Calculated properties

crystal & system & functional & remark & result \\
\hline
clean TiN(100) & MoO2Cl2 adsorbed on a full inhibitor layer of iodoethane (bound by EtI → C2H5* + I*; 1.7 per nm²), in-plane cell area 1.78 nm², pressure of the gas 10 Pa & transition-state theory on r2SCAN+rVV10 & not checked against measurements; with estimated vibrations & log₁₀ of the equilibrium fractional surface coverage of the undissociated molecule at 400 °C, reactions excluded 0.0 \\
clean tungsten (110) surface & triisobutylaluminium adsorbed on a full inhibitor layer of butanethiol (bound by BuSH → C4H9S* + ½ H2; 6.1 per nm²), less one molecule per cell,, in-plane cell area 1.48 nm², pressure of the gas 10 Pa & transition-state theory on rev-vdW-DF2//r2SCAN+rVV10 & not checked against measurements; the reference layer relaxed to a lower form; with estimated vibrations & log₁₀ of the equilibrium fractional surface coverage of the undissociated molecule at 250 °C, reactions excluded -10.0 \\
Si(100)-(2×1) with two H per dimer, one on each dimer atom & H2 adsorbed on a full inhibitor layer of butylphosphonic acid (bound by BuPO3H2 + H* → PC4H10O3* + H2; 5.1 per nm²), in-plane cell area 1.18 nm², pressure of the gas 10 Pa & transition-state theory on r2SCAN+rVV10 & this method missed its lab check on layers' densities and losses & log₁₀ of the equilibrium fractional surface coverage of the undissociated molecule at 250 °C, reactions excluded -7.2 \\
a-Si3N4 with 4.3 NH2/nm² and 4.3 NH/nm² & MoO2Cl2 adsorbed on a full inhibitor layer of octylphosphonic acid (bound by OctPO3H2 + NH2* → PC8H18O3* + NH3; 4.3 per nm²), in-plane cell area 1.16 nm², pressure of the gas 10 Pa & transition-state theory on HSE06-D3(BJ)//r2SCAN+rVV10 & not checked against measurements; one patch of a glass that a learned potential made; the slab has a lower form; with estimated vibrations & log₁₀ of the equilibrium fractional surface coverage of the undissociated molecule at 400 °C, reactions excluded -10.0 \\
aminated monoclinic HfO2(001), with 3.8 bridging NH2 and 3.8 bridging OH per nm² & MoO2Cl2 adsorbed on a full inhibitor layer of aniline (bound by aniline + NH2* → C6H6N* + NH3; 3.8 per nm²), less one molecule per cell,, 1.06 nm² cell, gas at 10 Pa & transition-state theory on optB88-vdW//r2SCAN+rVV10 & not checked against measurements; the slab has a lower form; with estimated vibrations & log₁₀ of the equilibrium fractional surface coverage of the undissociated molecule at 400 °C, reactions excluded -4.2 \\
bare Ru(0001) & RuO4 adsorbed on a full inhibitor layer of butyltrihydroxysilane (bound by Si(nBu)(OH)3 → SiC4H11O3* + ½ H2; 5.1 per nm²), 1.57 nm² cell, gas at 10 Pa & transition-state theory on rev-vdW-DF2//r2SCAN+rVV10 & not checked against measurements; the adsorbed precursor is ionized, so this holds only at about one per cell; with estimated vibrations & log₁₀ of the equilibrium fractional surface coverage of the undissociated molecule at 250 °C, reactions excluded -5.0 \\
wurtzite CoO(0001) with 5.7 bridging OH per nm² (a model of cobalt's native oxide) & H2 adsorbed on a full inhibitor layer of 3-hexyne (bound by hexyne + H* → C6H11*; 2.8 per nm²), 1.40 nm² cell, gas at 10 Pa & transition-state theory on rev-vdW-DF2//r2SCAN+rVV10 & r2SCAN+rVV10 missed its lab check on layers' densities and losses; this method nearly closes the oxide's gap & log₁₀ of the equilibrium fractional surface coverage of the undissociated molecule at 250 °C, reactions excluded -6.2 \\
amorphous SiO2 with 4.1 OH per nm² & bis(ethylcyclopentadienyl)ruthenium adsorbed on a full inhibitor layer of (tert-butyl)(dimethylamino)dimethylsilane (bound by SiMe2(tBu)(NMe2) + H* → SiC6H15* + C2H7N; 2.1 per nm²), 1.45 nm² cell, gas at 10 Pa & transition-state theory on ωB97M-V//r2SCAN+rVV10 & not checked against measurements; one patch of a glass that a learned potential made; the slab has a lower form; with estimated vibrations & log₁₀ of the equilibrium fractional surface coverage of the undissociated molecule at 250 °C, reactions excluded -6.1 \\
clean rhodium (111) surface & HfCl4 adsorbed on a full inhibitor layer of butanethiol (bound by BuSH → C4H9S* + ½ H2; 7.0 per nm²), in-plane cell area 0.99 nm², pressure of the gas 10 Pa & transition-state theory on optB88-vdW//r2SCAN+rVV10 & not checked against measurements; its electronic state is in doubt; r2SCAN+rVV10's magnetism here may be an artefact; with estimated vibrations & log₁₀ of the equilibrium fractional surface coverage of the undissociated molecule at 250 °C, reactions excluded -9.8 \\
fully OH-covered 4H-SiC(0001) with one OH on each top Si site & tetrakis(tert-butoxo)hafnium adsorbed, in-plane cell area 1.80 nm², pressure of the gas 10 Pa & transition-state theory on ωB97M-V//r2SCAN+rVV10 & not checked against measurements; on the hexagonally stacked one of this polytype's two terraces & log₁₀ of the equilibrium fractional surface coverage of the undissociated molecule at 250 °C, reactions excluded -7.0 \\
bare Mo(110) & H2 adsorbed on a full inhibitor layer of iodoethane (bound by EtI → C2H5* + I*; 2.6 per nm²), 1.54 nm² cell, gas at 10 Pa & transition-state theory on optB88-vdW//r2SCAN+rVV10 & r2SCAN+rVV10 missed its lab check on layers' densities and losses & log₁₀ of the equilibrium fractional surface coverage of the undissociated molecule at 250 °C, reactions excluded -6.6 \\
pristine W-terminated WC(0001) surface & MoO2Cl2 adsorbed, in-plane cell area 0.88 nm², pressure of the gas 10 Pa & transition-state theory on optB88-vdW//r2SCAN+rVV10 & not checked against measurements; a bond of the adsorbed molecule is much longer than in the gas; a lower, reacted state exists; a structure isn't fully relaxed & log₁₀ of the equilibrium fractional surface coverage of the undissociated molecule at 250 °C, reactions excluded 0.0 \\
amorphous MoO3 with 4.1 OH per nm² (a model of molybdenum's native oxide) & H2 adsorbed on a full inhibitor layer of ethanol (bound by EtOH + OH* → C2H5O* + H2O; 3.4 per nm²), 1.46 nm² cell, gas at 10 Pa & transition-state theory on ωB97M-V//r2SCAN+rVV10 & r2SCAN+rVV10 missed its lab check on layers' densities and losses; one patch of a glass that a learned potential made & log₁₀ of the equilibrium fractional surface coverage of the undissociated molecule at 250 °C, reactions excluded -7.8 \\
clean copper (100) surface & tetrakis(dimethylamido)hafnium adsorbed on a full inhibitor layer of butanethiol (bound by BuSH → C4H9S* + ½ H2; 5.9 per nm²), less one molecule per cell,, in-plane cell area 1.01 nm², pressure of the gas 10 Pa & transition-state theory on rev-vdW-DF2//r2SCAN+rVV10 & not checked against measurements; the reference layer relaxed to a lower form; with estimated vibrations & log₁₀ of the equilibrium fractional surface coverage of the undissociated molecule at 250 °C, reactions excluded -10.2 \\
hydroxylated (0001) face of hexagonal La2O3 at an areal OH density of 10.0 nm⁻² & tricarbonyl(trimethylenemethane)ruthenium adsorbed on a full inhibitor layer of aniline (bound by aniline + OH* → C6H6N* + H2O; 3.3 per nm²), less one molecule per cell,, in-plane cell area 1.20 nm², pressure of the gas 10 Pa & transition-state theory on HSE06-D3(BJ)//r2SCAN+rVV10 & not checked against measurements; the slab has a lower form; the surface has many forms, and lower ones may exist; with estimated vibrations & log₁₀ of the equilibrium fractional surface coverage of the undissociated molecule at 250 °C, reactions excluded -6.0 \\
clean NiAl(110) & tricarbonyl(2,3-dimethylbutadiene)ruthenium adsorbed, in-plane cell area 0.92 nm², pressure of the gas 10 Pa & transition-state theory on r2SCAN+rVV10 & not checked against measurements; the adsorbed molecule has a nearly broken bond & log₁₀ of the equilibrium fractional surface coverage of the undissociated molecule at 250 °C, reactions excluded -0.4 \\
model ruthenium native oxide, disordered RuO2 on Ru(0001), OH density 3.8 per nm² & H2 adsorbed on a full inhibitor layer of acetylacetone (enol) (bound by Hacac + OH* → C5H7O2* + H2O; 2.5 per nm²), in-plane cell area 1.57 nm², pressure of the gas 10 Pa & transition-state theory on rev-vdW-DF2//r2SCAN+rVV10 & r2SCAN+rVV10 missed its lab check on layers' densities and losses; its electronic state is in doubt; may be too slow, as its settled product isn't used; one patch of a glass that a learned potential made & log₁₀ of the equilibrium fractional surface coverage of the undissociated molecule at 250 °C, reactions excluded -7.6 \\